Simulation summary

* wurtzite zinc monoxide (space group P6_3mc, No. 186), Mn_Zn defect, charge +1, spin 2, about Cs symmetry, nucleus: Zn with 4 O at 1.95 to 2.00 Å, 3.28 Å from the atom with the most spin: DD-PBE0 on HSE06 geometries (remark: the isotropic part lacks core polarization) ⁶⁷Zn isotropic hyperfine interaction A_iso 1.26 MHz, ⁶⁷Zn dipolar hyperfine coupling T (A∥ = a_iso + 2T) 0.18 MHz
* amorphous In-Zn oxide (In:Zn = 1:5), Zn atom (neighbours O at 1.86, 1.94 and 1.98 Å; nearest metal Zn at 2.62 Å; 2.21 Å from the defect) at an O vacancy holding one H (charge 0; as H on metal; the missing O was bonded to 1 In and 2 Zn; nearest metals In at 1.7 Å, Zn at 2.2 Å, Zn at 2.5 Å, Zn at 2.6 Å and Zn at 3.1 Å): HSE06 on r²SCAN geometries (remark: a learned potential made the glass; this form is never the stable one in HSE06) s-projected atomic spin population (PAW sphere) 0.003 electrons, p-electron spin moment of the atom within its PAW sphere 0.022 electrons, local d spin magnetization in the PAW sphere 0.016 electrons
* low-density a-InGaZnO4 (ρ = 5.53 g/cm³), In atom (bonded to 6 O; 3.42 Å from the defect) at interstitial H (charge -1; as a hydroxyl; nearest metals In at 2.6 Å, Ga at 2.6 Å, Ga at 3.1 Å, In at 3.3 Å and Ga at 3.4 Å): LAK on r²SCAN geometries (remark: such values missed their lab check, which had only other elements; a learned potential made the glass; metals trap two of the electrons, and in HSE06 such forms are almost never as stable as charge +1) ¹¹⁵In quadrupolar coupling constant C_Q 190 MHz
* H2S adsorbed on monolayer MoSe2 (freestanding), coverage 0.66 per nm², intact: ωB97M-V//r²SCAN+rVV10 (remark: not checked against measurements) adsorption energy, defined as E(adsorbate/surface) − E(surface) − E(free adsorbate) -0.19 eV